Computed values

With HSE06-D3(BJ)//r²SCAN+rVV10 with a CCSD(T) cluster correction, we obtain for the etch step (*O)SiF2(CH3) + HF(g) + NH3(g) → *OH + NH3(g) + SiF3(CH3)(g) (HF breaking the last Si-O back bond, with NH3 as the proton's relay) on OH-terminated SiO2(101) (α-cristobalite, single silanols, 4.9 OH nm⁻²) (simulation cell of 1.63 nm²) (remark: r2SCAN+rVV10 missed its lab check on barriers; a barrierless path may exist; a higher saddle may lie on the way; the saddle covers only a later part of the step; the saddle covers only part of the step) a reverse activation energy relative to the adsorbed products of 0.24 eV.
With r2SCAN meta-GGA, we obtain for a Si dangling bond back-bonded to three O atoms near the interface of SiO2 on Si0.75Ge0.25(110) strained to Si (4.3 Å into the amorphous SiO2 from interface 2, total charge 0, reaction: Si-H → bare Si + H on a nearby anion) (remark: one path at one site in one model; the products have a lower arrangement; the same calculation in HSE06 missed its lab check) a back-reaction barrier, Eb,rev of 0.65 eV and an energy of the final state relative to the initial state of 3.09 eV.